DFT results

Task: estimate the DFT-r2SCAN result for triclinic Be8CoAl8Si7N24 (P1, triclinic).
Answer: magnetic moment per atom 0.00 μB/atom

Q: What does r2SCANh give for ZnSc2S4 (Fd-3m)?
A: The magnetic moment per atom is 0.00 μB/atom.

Q: What does DFT-r2SCAN give for rhombohedral La4Te3S (R-3m, rhombohedral)?
A: The magnetic moment per atom is 0.00 μB/atom.

Q: What does DFT-HSE06 give for Ge3SiO8 (P3221)?
A: The magnetic moment per atom is 0.00 μB/atom.

Task: estimate the r2SCAN+rVV10 result for cubic La4O (Pm-3m, cubic).
Answer: magnetic moment per atom 0.08 μB/atom

Q: What does r2SCAN+rVV10 give for monoclinic MgScAlO4 (P2/m, monoclinic)?
A: The magnetic moment per atom is 0.00 μB/atom.

Task: estimate the r2SCANh result for orthorhombic Sr23PdSn4O32 (Cmmm, orthorhombic) (remark: the magnetic order is undecided).
Answer: magnetic moment per atom 0.03 μB/atom

Task: estimate the DFT-r2SCAN result for orthorhombic WRuP (Pnma, orthorhombic).
Answer: magnetic moment per atom 0.00 μB/atom